r²SCAN, for its lowest face run on BaC3F (space group P-3m1) finished: E_surf = 0.33 J m-2, Φ = 1.32 eV